Simulation summary

With RPBE, we obtain for the (201) face of C5 N3 Ti16 (space group Cm) an adsorption energy of H by RPBE of -1.16 eV.
With RPBE, we obtain for the (100) face of VCu5Sn2 intermetallic (space group Pm) an adsorption energy of H by RPBE of -0.43 eV.
With RPBE, we obtain for the (110) surface of WGa4 (space group Im-3m) (slab: large) an adsorption energy of H by RPBE of -0.25 eV.
Calculations on the (10-10) surface of Zr5Sb3N (space group P63/mcm) (slab: large) with RPBE yield an adsorption energy of H by RPBE of -0.73 eV.
With RPBE, we obtain for the (100) face of molybdenum nitride (Mo3N) (space group Amm2) (slab: large) an adsorption energy of H by RPBE of -0.52 eV, an adsorption energy of N by RPBE of -0.45 eV and an adsorption energy of H less that of N by RPBE of -0.08 eV.
Calculations on the (111) face of rhodium zinc antimonide (RhZnSb) (space group F-43m) with RPBE yield an adsorption energy of H by RPBE of -0.01 eV.
Calculations on the (100) face of magnesium titanium nitride (MgTi6N8) (space group Fm-3m) (slab: large) with RPBE yield an adsorption energy of H by RPBE of -1.60 eV, an adsorption energy of Cl by RPBE of -0.97 eV and an adsorption energy of H less that of Cl by RPBE of -0.63 eV.
Calculations on the (001) face of magnesium titanium oxide (Mg2Ti7O15) (space group P2_1/m) with RPBE yield an adsorption energy of H by RPBE of 0.32 eV.